K4P2O7 (P63/mmc)
functional: r2SCAN+SOC
hole-band spin splitting: 0.00 meV
k-linear spin-splitting coefficient of the valence band: 0.00 eV Å
CB spin splitting: 0.00 meV
linear spin-splitting coefficient of the conduction band: 0.00 eV Å

Sc3Ag2Au intermetallic (P4/mmm)
functional: DFT-r2SCAN
R at λ = 450 nm: 36 %
R at λ = 550 nm: 29 %
R at λ = 633 nm: 46 %
R at λ = 650 nm: 49 %

Y2ZnGa3 intermetallic (Imm2)
functional: DFT-r2SCAN
colour parameter L*: 73
a*: 2
yellowness (b*): -2
C*ab: 3

YPd3Cu8 (P3m1)
functional: DFT-r2SCAN
E_form: -0.20 eV/atom

scandium titanium niobium nitride (ScTi2NbN4) (P2/m)
functional: DFT-r2SCAN
resistivity × MFP, worst axis: 10.7 ×10⁻¹⁶ Ω m²

Hf2NbC2 (C2/c)
functional: DFT-r2SCAN
remark: metallic, and in good metals electrons carry most of the heat
B/G: 1.49
longitudinal wave speed cL: 5.83 km/s
shear-wave speed cs: 3.47 km/s
vm: 3.84 km/s
Debye temperature TD: 471 K
κ_min: 1.2 W m⁻¹ K⁻¹

CsSmSiS4 (P212121)
functional: r2SCAN+rVV10
n-type DOS effective mass: 3.1 m0
electron effective density of states (Nc) at 300 K: 1.4e+20 cm^-3
spacing of the two lowest CBs: 0.00 eV
mh: 2.0 m0
hole density-of-states effective mass: 4.2 m0
hole effective density of states (Nv) at 300 K: 2.2e+20 cm^-3

Fe2Ni5Ir intermetallic (Pbam)
functional: DFT-r2SCAN
Drude plasma energy ħΩ_p: 4.53 eV
rms band velocity at the Fermi level: 4.54 ×10⁵ m/s
electrical resistivity times electron MFP: 13.4 ×10⁻¹⁶ Ω m²
ħω_p,min: 4.25 eV
largest principal plasma frequency: 4.80 eV
resistivity scaling figure of merit ρλ for the best axis: 11.4 ×10⁻¹⁶ Ω m²

magnesium cobalt tantalum oxide (Mg2CoTa2O8) (C2/c)
functional: r2SCAN+U
volume per atom: 11.1 Å³ per atom

CsNa3P4O12·4H2O (Imm2)
functional: DFT-r2SCAN
EFG Vzz (Cs): -10.8 ×10²¹ V/m²
quadrupole asymmetry parameter for cesium: 0.95
modulus of the cesium nuclear quadrupole coupling e²Qq/h: 0.897 MHz
position of the highest-frequency peak in the cesium NQR spectrum: 0.174 MHz
EFG Vzz (P): -8.44 ×10²¹ V/m²
quadrupole asymmetry parameter for phosphorus: 0.61

sodium plutonium chloride (NaPuCl6) (Fm-3m)
functional: r2SCAN+rVV10
valence-band separation Ev1 − Ev2 within the VBM spin channel: 0.00 eV

yttrium scandium indium telluride (Y2ScIn3Te6) (C2/m)
functional: r2SCAN+rVV10
Drude plasma energy ħΩ_p: 0.56 eV
rms band velocity at the Fermi level: 2.90 ×10⁵ m/s
electrical resistivity times electron MFP: 626 ×10⁻¹⁶ Ω m²
ħω_p,min: 0.53 eV
largest principal plasma frequency: 0.58 eV
resistivity scaling figure of merit ρλ for the best axis: 501 ×10⁻¹⁶ Ω m²